First-principles data

Crystal, Space group, System, Theory, Remark, Result
Cu2CaGeS2Te2, P1, -, PBEsol, -, computed E_gap 0.70 eV
Ti4CrN4, I4/m, -, PBEsol+SOC, -, net spin moment 0.07 μB/atom
BaSr2MgSb2O, I4mm, -, r2SCAN, doubtful, hole effective mass (harmonic mean over directions) 0.422 mₑ
C5H5FIN, P21/m, -, r2SCAN+D4, -, formation energy per atom -0.29 eV per atom
Hg3PbTe4, P-43m, -, PBEsol, -, polycrystalline longitudinal sound velocity 2.417 km/s; transverse sound velocity v_t of the polycrystalline aggregate 0.751 km/s; elastic-constant Debye temperature T_D 76.00 K
In3Al2Ga2Sb2As5, Cm, -, PET-OMat-S (machine-learned potential), -, elastic-constant Debye temperature T_D 260.6 K
HfMoWN3, Imm2, -, HSEsol, -, computed E_gap 0.00 eV
Pd3Te8, R-3, at p = 4 GPa, MACE-MPA-0 (machine-learned potential), -, V/N 24.5 Å^3/atom
Nb2Co3Ge, P63/mmc, -, r2SCAN, -, density of states N(E) averaged over approximately E_F ± 0.4 eV 1.075 states/eV per atom
Pb3Zn3SeTe5, Cm, -, N12, -, computed E_gap 0.36 eV
Sc2Cu2Al2InSn, Cmmm, -, HSE06, -, incompressibility 86 GPa
InSbSeTe2, R3m, -, M05, -, computed direct band gap 1.403 eV; median energy of optical transitions 3.608 eV
Mn4C, Pm-3m, -, SevenNet-l3i5 (machine-learned potential), -, lowest Γ-point phonon frequency excluding acoustic modes (imaginary reported as negative) 52.68 cm-1
TiMo2TaSi4, Pmm2, +1.2% biaxial strain in the (100) plane, SevenNet-0 (machine-learned potential), -, V/N 15.5 Å^3/atom
CaNb2In4, I4/mmm, -, rev-vdW-DF2, -, formation energy per atom -0.11 eV per atom
NiMoF6, R-3, uniaxial strain ε = -1.2% along [0001], GW (G₀W₀@r2SCAN), -, computed E_gap 2.70 eV
YB6, Pm-3m, -2% biaxial strain in the (110) plane, vdW-DF-cx, -, computed E_gap 0.00 eV
Ga2B6N5P3, P3m1, lattice parameters set to Al2B6N5P3 values, HSE06, -, computed E_gap 1.22 eV
Cu2InBTe4, I-4, -, WC, -, computed E_gap 0.63 eV
Nb4Au, Fmmm, uniaxial strain ε = +2.4% along [001], PBEsol, -, computed E_gap 0.00 eV
GeSe3, P21/m, -, HSEsol, -, computed direct band gap 0.498 eV
TiPt5P, P4/mmm, +3% (001) biaxial strain, OFR2, -, computed E_gap 0.00 eV
RbKCo4Te4, C2/m, NSP calculation, LDA, -, V/N 22.3 Å^3/atom
RbKNaBi, P63mc, -, HSEsol, -, computed E_gap 0.33 eV